Relaxed structures from a DFT study of P on B's site at the B core of the 30° Shockley partial in BP (F-43m)

They can include metastable forms and reference structures, such as a clean host or a free molecule. Learned potentials proposed many of the starting structures, and made any amorphous part.

The defect in the dipole's cell (B287P289, charge +1, net moment 1 μB), relaxed in r2SCAN:
576
Lattice="17.1489 -15.7539 0.7958 16.2748 15.7539 -0.6512 0 0 12.8304" pbc="T T T"
P 10.007 7.542 -0.252
B 11.882 8.184 -0.152
B 22.995 8.187 -0.194
B 13.816 2.942 -0.05
P 13.771 4.906 -0.102
P 19.334 4.908 -0.083
B 15.626 5.559 -0.081
B 21.171 5.57 -0.126
P 15.612 7.522 -0.091
P 21.157 7.524 -0.133
B 17.465 8.174 -0.087
P 17.475 10.137 -0.062
P 11.913 10.16 -0.126
B 13.787 10.802 -0.066
B 19.324 10.789 -0.082
P 17.54 2.288 -0.017
B 19.374 2.948 -0.043
P 13.85 12.767 0.009
P 19.351 12.752 -0.029
B 15.713 13.431 0.022
P 10.334 -0.367 0.144
B 12.125 0.314 0.072
B 10.367 -2.344 0.241
P 25.028 -2.892 0.266
B 8.58 -5.028 0.379
B 25.251 -4.875 0.414
P 8.582 -3.116 0.375
P 6.722 -5.631 0.471
B 4.912 -2.348 0.576
P 4.962 -0.353 0.707
P 27.153 -2.307 0.834
B 3.181 0.333 0.792
P 32.978 -0.336 0.935
B 31.161 0.337 0.983
P 3.367 2.311 0.96
B 5.267 2.954 1.032
P 27.379 -0.146 1.137
P 5.306 4.926 1.099
B 27.601 3.025 1.236
P 27.62 4.968 1.261
B 7.19 5.558 1.251
B 9.074 8.229 1.311
P 9.144 2.241 1.428
P 25.76 2.414 1.415
P 10.963 4.903 1.421
B 23.933 5.607 1.375
P 23.924 7.547 1.382
B 11.001 2.93 1.487
B 22.137 2.967 1.501
P 16.56 4.904 1.532
P 22.104 4.925 1.465
B 12.826 5.559 1.482
B 18.405 5.559 1.521
P 12.82 7.529 1.468
P 18.389 7.519 1.512
B 14.684 8.178 1.51
B 20.234 8.172 1.483
P 14.704 10.144 1.54
P 20.236 10.126 1.502
P 7.676 -0.542 1.599
P 24.057 -0.269 1.648
B 20.396 0.333 1.633
P 14.76 2.286 1.578
P 20.312 2.296 1.56
B 16.603 2.942 1.575
B 16.563 10.799 1.554
P 16.61 12.765 1.618
B 18.462 13.425 1.603
P 13.023 -0.343 1.709
P 18.566 -0.33 1.666
B 9.385 0.292 1.714
B 14.852 0.323 1.677
P 14.973 -13.431 1.76
B 16.829 -12.771 1.751
P 16.869 -10.807 1.807
B 18.729 -10.154 1.823
P 18.742 -8.187 1.844
B 15.034 -7.531 1.842
P 15.016 -5.571 1.83
B 16.86 -4.914 1.817
P 11.287 -2.981 1.847
P 16.813 -2.952 1.77
P 22.391 -2.929 1.845
B 13.109 -2.307 1.786
B 18.653 -2.293 1.764
B 13.187 -10.14 1.857
P 13.19 -8.186 1.872
B 20.604 -7.536 1.882
P 20.59 -5.565 1.862
B 11.319 -4.94 1.886
B 22.45 -4.901 1.917
B 24.23 -2.228 1.883
P 24.354 -8.201 2.021
B 9.498 -7.565 1.97
P 9.491 -5.623 1.976
B 7.652 -2.438 1.966
B 25.733 0.555 2.011
P 26.237 -5.52 2.081
B 5.803 -4.983 2.098
P 5.815 -3.038 2.131
B 28.151 -4.937 2.276
B 6.031 0.296 2.28
P 2.275 -0.342 2.38
B 0.459 0.333 2.428
P 28.355 -2.988 2.509
B 30.173 -2.307 2.456
P 30.274 -0.326 2.585
P 6.216 2.261 2.627
B 28.496 0.355 2.682
P 28.523 2.349 2.792
B 8.132 2.87 2.939
P 8.133 4.874 2.9
B 26.698 5.616 2.887
B 24.834 3.119 2.987
P 24.838 5.019 2.976
B 10.006 5.553 2.987
P 10.008 7.546 2.955
B 23.002 8.18 3.014
P 11.959 2.276 3.138
P 23.051 2.336 3.111
P 13.769 4.905 3.106
P 19.339 4.907 3.123
B 15.624 5.558 3.127
B 21.177 5.568 3.081
P 15.613 7.522 3.118
P 21.16 7.523 3.074
B 11.886 8.18 3.061
B 17.467 8.175 3.121
P 17.48 10.139 3.146
P 11.915 10.152 3.097
B 19.331 10.793 3.125
B 23.083 0.356 3.209
P 17.546 2.288 3.189
B 13.811 2.94 3.159
B 19.381 2.947 3.164
B 13.791 10.802 3.153
P 19.368 12.757 3.178
P 17.732 -13.436 3.344
P 15.802 -0.333 3.285
P 21.294 -0.315 3.271
B 12.065 0.314 3.301
B 17.633 0.325 3.263
P 13.881 12.769 3.252
B 15.729 13.431 3.254
B 14.084 -12.757 3.393
B 19.604 -12.774 3.366
P 14.105 -10.797 3.441
P 19.652 -10.809 3.428
B 15.953 -10.147 3.422
P 15.96 -8.184 3.442
B 17.812 -7.532 3.444
P 17.796 -5.568 3.43
B 14.087 -4.92 3.434
B 19.647 -4.913 3.447
P 14.045 -2.959 3.39
P 19.598 -2.949 3.392
B 15.877 -2.297 3.363
B 21.439 -2.278 3.41
P 10.232 -0.374 3.374
B 21.526 -10.163 3.486
P 10.427 -8.2 3.55
P 21.544 -8.187 3.502
B 12.265 -7.537 3.488
P 12.252 -5.584 3.478
B 10.351 -2.331 3.453
B 23.417 -7.533 3.591
P 23.419 -5.544 3.553
B 8.555 -4.963 3.593
B 25.297 -4.862 3.639
P 8.542 -3.002 3.591
P 25.323 -2.871 3.562
P 6.72 -5.625 3.68
B 4.946 -2.351 3.782
P 5.083 -0.372 3.889
B 25.798 0.533 3.882
B 27.269 -2.257 3.961
B 3.254 0.323 3.971
P 27.484 -0.288 4.214
P 32.961 -0.335 4.171
B 31.142 0.342 4.225
P 3.38 2.305 4.159
B 5.274 2.944 4.229
P 5.311 4.92 4.301
B 27.615 3.033 4.418
P 25.793 2.393 4.483
P 27.625 4.971 4.462
B 7.191 5.553 4.457
B 9.07 8.217 4.525
P 9.118 2.232 4.645
P 10.957 4.897 4.63
B 23.932 5.61 4.61
P 23.923 7.549 4.607
B 10.988 2.922 4.696
B 22.133 2.969 4.72
P 16.561 4.904 4.738
P 22.102 4.927 4.682
B 12.824 5.554 4.691
B 18.405 5.559 4.727
P 12.819 7.523 4.678
P 18.389 7.518 4.72
B 14.684 8.174 4.72
B 20.233 8.17 4.691
P 20.234 10.124 4.712
P 24.175 -0.267 4.752
P 14.763 2.286 4.782
P 20.309 2.297 4.777
B 16.605 2.943 4.781
P 14.707 10.14 4.75
B 16.567 10.797 4.764
P 16.625 12.762 4.83
B 18.474 13.424 4.812
P 13.039 -0.342 4.897
P 18.558 -0.33 4.89
B 14.861 0.323 4.87
B 20.382 0.333 4.864
P 14.971 -13.428 4.979
B 16.827 -12.768 4.965
P 16.869 -10.804 5.017
B 18.729 -10.151 5.032
P 15.016 -5.57 5.039
B 16.859 -4.914 5.025
P 11.29 -2.981 5.046
P 16.812 -2.952 4.979
P 22.44 -2.919 5.044
B 13.111 -2.306 4.987
B 18.652 -2.294 4.974
B 9.275 0.28 4.983
B 13.19 -10.137 5.062
P 13.191 -8.184 5.08
P 18.744 -8.184 5.052
B 15.034 -7.53 5.05
B 20.608 -7.531 5.09
P 20.6 -5.559 5.068
B 11.32 -4.941 5.087
B 22.466 -4.894 5.121
B 24.314 -2.221 5.074
P 24.354 -8.207 5.229
B 9.498 -7.566 5.167
P 9.492 -5.625 5.164
P 26.234 -5.544 5.297
B 5.798 -4.988 5.311
B 7.626 -2.431 5.264
P 5.803 -3.046 5.358
B 28.118 -4.919 5.474
P 28.167 -2.942 5.57
B 30.065 -2.306 5.634
P 2.305 -0.343 5.568
B 0.488 0.334 5.62
B 5.916 0.314 5.554
P 7.615 -0.538 5.666
P 30.169 -0.322 5.81
P 6.191 2.273 5.85
B 28.324 0.366 5.892
P 28.473 2.342 5.999
P 8.128 4.875 6.11
B 26.703 5.606 6.093
B 8.121 2.878 6.151
B 24.899 2.962 6.181
P 24.871 4.935 6.178
B 10.004 5.549 6.197
P 10.006 7.538 6.163
B 22.995 8.188 6.222
P 11.968 2.277 6.341
P 23.078 2.315 6.31
P 13.771 4.905 6.313
P 19.334 4.909 6.331
B 15.626 5.558 6.335
B 21.171 5.571 6.289
P 15.613 7.52 6.326
P 21.157 7.524 6.282
B 11.88 8.184 6.263
B 17.466 8.173 6.33
P 11.9 10.16 6.286
B 13.776 10.804 6.35
B 19.326 10.789 6.335
B 23.219 0.36 6.388
P 17.539 2.288 6.397
B 13.816 2.942 6.365
B 19.373 2.949 6.372
P 17.477 10.136 6.356
P 13.83 12.772 6.423
P 19.356 12.751 6.391
B 15.703 13.431 6.442
P 17.742 -13.436 6.548
P 15.785 -0.334 6.495
P 21.369 -0.318 6.458
B 12.125 0.314 6.487
B 17.613 0.325 6.473
B 14.056 -12.766 6.603
B 19.612 -12.776 6.569
P 19.655 -10.81 6.633
B 15.948 -10.15 6.63
P 15.959 -8.186 6.649
P 17.798 -5.567 6.636
B 14.082 -4.92 6.642
P 14.038 -2.959 6.597
P 19.609 -2.945 6.593
B 15.869 -2.297 6.569
B 21.463 -2.28 6.606
P 10.334 -0.367 6.559
P 14.096 -10.802 6.65
B 21.528 -10.167 6.691
P 21.545 -8.19 6.709
B 12.262 -7.539 6.696
B 17.812 -7.532 6.651
P 12.246 -5.584 6.686
B 19.652 -4.911 6.652
B 10.367 -2.345 6.656
P 10.421 -8.199 6.757
B 23.415 -7.536 6.798
P 23.415 -5.547 6.763
B 8.58 -5.028 6.795
P 8.582 -3.116 6.79
P 25.292 -2.859 6.798
P 6.722 -5.63 6.887
B 25.288 -4.862 6.85
B 4.915 -2.348 6.995
P 4.962 -0.353 7.124
B 27.21 -2.251 7.156
B 3.181 0.333 7.209
P 32.973 -0.336 7.352
B 31.157 0.337 7.399
P 3.367 2.311 7.376
B 5.266 2.952 7.447
P 27.368 -0.283 7.517
P 5.305 4.923 7.514
B 27.599 3.023 7.65
P 27.619 4.965 7.676
B 7.187 5.552 7.667
B 9.067 8.211 7.732
P 9.144 2.24 7.844
P 25.767 2.394 7.829
P 10.962 4.901 7.836
B 23.933 5.606 7.79
P 23.924 7.547 7.798
B 11.001 2.929 7.902
B 22.136 2.968 7.914
P 16.56 4.904 7.947
P 22.103 4.926 7.879
B 12.826 5.557 7.897
B 18.405 5.559 7.936
P 12.817 7.527 7.881
P 18.39 7.518 7.928
B 14.681 8.178 7.925
B 20.234 8.172 7.899
P 20.237 10.126 7.918
P 7.677 -0.543 8.015
B 20.393 0.334 8.044
P 14.76 2.286 7.994
P 20.311 2.297 7.973
B 16.603 2.942 7.99
P 14.697 10.144 7.951
B 16.559 10.798 7.969
P 16.603 12.764 8.03
B 18.457 13.424 8.019
P 13.022 -0.343 8.124
P 18.564 -0.33 8.077
P 24.068 -0.273 8.07
B 9.385 0.292 8.13
B 14.851 0.323 8.092
P 14.972 -13.432 8.176
B 16.828 -12.771 8.167
P 16.868 -10.807 8.223
B 18.729 -10.154 8.238
P 15.015 -5.572 8.244
B 16.858 -4.915 8.229
P 16.809 -2.952 8.179
B 13.108 -2.307 8.2
B 18.647 -2.294 8.169
B 13.185 -10.141 8.272
P 13.189 -8.187 8.287
P 18.742 -8.187 8.259
B 15.033 -7.531 8.257
B 20.604 -7.536 8.296
P 20.593 -5.565 8.275
B 11.319 -4.94 8.301
B 22.453 -4.901 8.329
P 11.287 -2.981 8.262
P 22.412 -2.929 8.256
B 24.267 -2.231 8.305
P 24.35 -8.21 8.437
B 9.497 -7.565 8.385
P 9.491 -5.623 8.391
B 7.654 -2.438 8.383
B 25.757 0.532 8.403
P 26.229 -5.552 8.5
B 5.804 -4.983 8.514
P 5.818 -3.039 8.548
B 28.114 -4.927 8.671
P 28.154 -2.954 8.742
B 6.032 0.295 8.696
B 30.06 -2.314 8.827
P 2.272 -0.342 8.796
B 0.455 0.332 8.842
P 30.246 -0.334 8.987
P 6.216 2.26 9.043
B 28.465 0.335 9.064
P 28.513 2.331 9.198
P 8.132 4.87 9.315
B 26.697 5.615 9.3
B 8.132 2.868 9.355
B 24.835 3.112 9.394
P 24.838 5.013 9.389
B 10.005 5.547 9.405
P 10.004 7.536 9.371
B 23.002 8.179 9.429
P 23.047 2.336 9.521
P 13.768 4.905 9.521
P 19.338 4.907 9.538
B 15.624 5.558 9.542
B 21.177 5.568 9.496
P 15.612 7.522 9.531
P 21.16 7.523 9.489
B 11.878 8.179 9.47
B 17.466 8.175 9.536
P 11.899 10.152 9.485
B 19.33 10.792 9.54
B 23.071 0.36 9.614
P 11.959 2.276 9.554
P 17.545 2.288 9.604
B 13.811 2.94 9.575
B 19.38 2.947 9.578
P 17.478 10.139 9.559
B 13.773 10.802 9.559
P 13.825 12.769 9.625
P 19.367 12.757 9.591
P 15.801 -0.333 9.699
P 21.284 -0.316 9.68
B 12.066 0.314 9.717
B 17.632 0.325 9.677
B 15.695 13.431 9.651
P 17.73 -13.437 9.759
B 14.074 -12.763 9.806
B 19.602 -12.776 9.781
P 19.65 -10.811 9.843
B 15.95 -10.149 9.837
P 17.791 -5.571 9.842
B 14.086 -4.92 9.849
P 14.045 -2.96 9.804
P 19.579 -2.951 9.792
B 15.876 -2.297 9.775
B 21.41 -2.281 9.799
P 10.232 -0.374 9.789
P 14.101 -10.802 9.856
B 21.523 -10.167 9.901
P 15.957 -8.187 9.856
P 21.54 -8.192 9.917
B 12.264 -7.538 9.903
B 17.809 -7.534 9.858
P 12.251 -5.584 9.893
B 19.639 -4.916 9.856
B 10.352 -2.331 9.869
P 10.426 -8.202 9.965
B 23.411 -7.54 10.006
P 23.406 -5.553 9.967
B 8.556 -4.964 10.008
P 8.543 -3.002 10.007
P 25.27 -2.879 9.991
P 6.721 -5.626 10.095
B 25.28 -4.874 10.05
B 4.945 -2.351 10.197
B 27.206 -2.265 10.334
P 5.082 -0.372 10.304
B 25.784 0.523 10.29
B 3.253 0.323 10.385
P 27.463 -0.299 10.612
P 32.949 -0.336 10.58
B 31.128 0.334 10.629
P 3.379 2.304 10.574
B 5.273 2.943 10.644
P 5.309 4.918 10.716
B 27.609 3.026 10.824
P 25.785 2.384 10.893
P 27.622 4.967 10.874
B 7.189 5.55 10.872
B 9.065 8.21 10.94
P 10.957 4.896 11.046
B 23.931 5.608 11.023
P 23.924 7.548 11.021
P 9.118 2.231 11.06
B 10.989 2.921 11.112
B 22.131 2.969 11.132
P 22.101 4.927 11.096
B 12.823 5.555 11.106
B 18.405 5.559 11.142
P 12.818 7.526 11.089
P 18.389 7.518 11.134
B 14.682 8.176 11.132
B 20.232 8.17 11.105
P 20.233 10.123 11.126
P 24.144 -0.266 11.154
P 14.764 2.286 11.198
P 20.307 2.297 11.191
B 16.605 2.943 11.196
P 16.561 4.904 11.153
P 14.702 10.142 11.157
B 16.563 10.797 11.173
P 16.61 12.763 11.231
B 18.465 13.424 11.218
P 13.04 -0.342 11.313
P 18.554 -0.33 11.304
B 14.862 0.323 11.286
B 20.377 0.333 11.276
P 14.965 -13.434 11.389
B 16.823 -12.772 11.379
P 16.865 -10.808 11.432
B 18.726 -10.154 11.447
B 16.857 -4.915 11.439
P 16.809 -2.952 11.392
P 22.359 -2.929 11.428
B 13.113 -2.306 11.402
B 18.646 -2.294 11.384
B 24.182 -2.228 11.43
B 9.275 0.28 11.399
B 13.187 -10.14 11.476
P 13.19 -8.186 11.495
P 18.739 -8.188 11.467
B 15.033 -7.531 11.465
B 20.6 -7.537 11.504
P 15.015 -5.572 11.453
P 20.584 -5.567 11.48
B 11.321 -4.941 11.503
B 22.439 -4.903 11.527
P 11.291 -2.982 11.462
P 24.348 -8.212 11.643
B 9.498 -7.566 11.582
P 9.493 -5.625 11.579
P 26.216 -5.552 11.703
B 5.797 -4.988 11.725
B 7.626 -2.431 11.679
P 5.803 -3.046 11.772
B 28.11 -4.955 11.883
P 28.199 -2.996 11.867
B 30.066 -2.308 12.047
P 2.302 -0.343 11.98
B 0.484 0.332 12.031
B 5.916 0.314 11.969
P 7.615 -0.538 12.081
P 30.166 -0.324 12.224
B 28.323 0.365 12.287
P 6.191 2.273 12.265
P 28.471 2.348 12.406
P 8.128 4.876 12.526
B 26.703 5.604 12.506
B 8.122 2.878 12.567
B 24.895 2.963 12.591
P 24.87 4.936 12.591
B 10.004 5.551 12.613
P 23.073 2.316 12.724
B 23.209 0.362 12.799
P 11.969 2.277 12.757
P 15.786 -0.334 12.911
P 21.359 -0.318 12.871
B 17.614 0.324 12.89
P 17.74 -13.437 12.961
B 14.057 -12.768 13.016
B 19.61 -12.778 12.983
P 19.653 -10.813 13.047
B 15.947 -10.151 13.045
P 14.04 -2.959 13.014
P 19.595 -2.946 13.009
B 15.872 -2.297 12.986
B 21.438 -2.281 13.017
P 14.094 -10.803 13.064
B 21.525 -10.17 13.106
P 15.957 -8.187 13.065
P 21.538 -8.195 13.123
B 12.262 -7.54 13.111
B 17.81 -7.533 13.067
P 12.246 -5.584 13.102
P 17.794 -5.569 13.052
B 14.083 -4.92 13.058
B 19.646 -4.913 13.067
P 10.421 -8.2 13.172
B 23.406 -7.544 13.212
P 23.389 -5.558 13.172
